OH-terminated α-cristobalite SiO2(101) with 4.9 OH nm⁻² as single silanols, reaction O-SiH2(NMe2)* + NH3 → O-SiH2(NH2)* + HNMe2 (co-reactant's ligand exchange; following O-H* + SiH2(NMe2)2 → O-SiH2(NMe2)* + HNMe2; the grafted Si is bonded to one O of the surface), 1.63 nm² cell / HSE06-D3(BJ)//r²SCAN+rVV10 with a CCSD(T) cluster correction (remark: not checked against measurements) / adsorption energy prior to reaction (negative values indicate binding) -0.57 eV / final-state energy with the by-product desorbed, referenced to the isolated reactants 0.16 eV / reaction energy from isolated reactants to adsorbed products (before desorption) -0.28 eV / desorption energy of the gaseous byproduct 0.43 eV
H-terminated Si(100)-(2×1) (one H per dimer atom), etch step (*Si)2(*SiH)Si• + SF6(g) → (*Si)2(*SiH)SiF + SF5(g) (the dangling bond taking F from SF6), 1.18 nm² cell / HSE06-D3(BJ)//r²SCAN+rVV10 (remark: not checked against measurements) / pre-reaction adsorption energy (negative = favorable) -0.24 eV / ΣE(isolated products) − ΣE(isolated reactants) -1.36 eV / reaction energy from separated reactants to adsorbed products -1.63 eV / desorption energy E_des of the volatile product 0.27 eV
Ge(100)-(2×1):I with one I on each dimer atom, etch step (*Ge)2(*GeI)GeI + I(g) → (*Ge)2GeI2 + *GeI• (I• breaking the Ge-Ge dimer bond), 1.28 nm² cell / HSE06-D3(BJ)//r²SCAN+rVV10 (remark: not checked against measurements; without the halogen atom's spin-orbit coupling) / pre-reaction adsorption energy, negative for a bound state -0.58 eV